Simulation summary

With r2SCAN+rVV10, we obtain for VCe2K2S6 [C2/m] a number of electrons in occupied 3p states per K atom of 6.0, a K 3p-band center vs. VBM (occupied states) of -13.86 eV, a number of electrons in occupied 5d states per Ce atom of 2.1, a number of electrons in occupied 4f states per Ce atom of 1.0, a Ce 4f-band center vs. VBM (occupied states) of -1.27 eV and a number of electrons in occupied 3d states per V atom of 3.6.